At the GGA-PBEsol level, CuPtF6 (R-3) (+2% uniaxial strain along [0001], other dimensions held) shows a computed band gap of 0.0 eV.

At the PET-MAD-S 1.6 (machine-learned potential) level, Rb3AuI2 (Immm) shows a G_VRH of 5.72 GPa, an E_VRH of 14.50 GPa, a Voigt-Reuss-Hill Poisson ratio ν_VRH of 0.269, an isotropic aggregate VP of 2.098 km s⁻¹, a transverse wave speed cT in a polycrystalline solid of 1.179 km s⁻¹ and a Debye temperature from elastic constants of 107.8 K.

At the HSE level, SnPb3C2Ge2 (Pmm2) shows a density of states within about 0.2 eV of the Fermi energy of 0.208 states/eV per atom.

According to HSE, NbAl2 (Pmmn) has a density of states within about 0.2 eV of the Fermi energy of 0.423 states/eV per atom.

At the HSE level, In4Sb3P (Cm) (+2% uniaxial strain along [001], other dimensions held) shows a computed band gap of 0.0 eV.

According to MACE-MPA-0 (machine-learned potential), NbNi5 (Cmmm) (remark: without LO-TO splitting) has a highest phonon wavenumber at q = 0 (without LO–TO splitting) of 251 cm⁻¹.

In experiments on unstrained InN (wurtzite, P63mc), the band gap is 0.7 eV (298 K, approximate). According to HISS, rock-salt InN (uniaxial strain ∥ [111]: -1%) has a computed smallest direct gap of 3.014 eV, a strain energy per atom of 1.399 meV atom⁻¹ and a σ_uniaxial (tensile > 0) of -3.669 GPa.

According to BEEF-vdW, ScPtGa (P63/mmc) (in the TiPtGa lattice) has a computed band gap of 0.0 eV.